DFT results

near-interface B_Si in the SiO2/Si3N4 system, 0.8 Å deep in the a-SiO2 layer measured from interface 2, bonded to 1 N and 3 O by HISS (remark: one site in one model; one charge is only metastable; the same calculation in HSE06 missed its lab check) => (+1/0) charge transition level above the a-Si3N4 VBM -0.25 eV
an N vacancy near the interface of amorphous Al2O3 on amorphous Si3N4, 1.2 Å into the amorphous Si3N4 from interface 2, at a site bonded to 3 Si by r2SCAN (remark: one site in one model; a metastable level in HSE06; the defect moves or rebonds away from this site; the same calculation in HSE06 missed its lab check) => (+1/0) charge transition level above the a-Si3N4 VBM 1.78 eV, (0/-1) charge transition level above the a-Si3N4 VBM 1.57 eV